Computed values

According to HSE06 on r²SCAN geometries, an In atom (bonded to 5 O; 3.74 Å from the defect) at interstitial H (charge -1; as H on metal; nearest metals Zn at 1.9 Å, In at 2.0 Å, Zn at 2.1 Å, Zn at 2.8 Å and In at 3.3 Å) in amorphous In-Zn mixed oxide with a molar In-to-Zn ratio of 2:1 (remark: such values missed their lab check, which had only other elements; a learned potential made the glass; usually not the lowest form at this charge) has a C_Q (e²qQ/h) of ¹¹⁵In of 302 MHz.
At the LAK on r²SCAN geometries level, an In atom (bonded to 5 O; 3.72 Å from the defect) at an O vacancy (charge +2; the missing O was bonded to 1 In and 2 Ga; nearest metals Ga at 2.1 Å, Ga at 2.2 Å, In at 2.3 Å, Ga at 3.2 Å and In at 3.5 Å) in amorphous In-Ga mixed oxide with a molar In-to-Ga ratio of 2:1 (remark: such values missed their lab check, which had only other elements; a learned potential made the glass) shows a C_Q (e²qQ/h) of ¹¹⁵In of -217 MHz.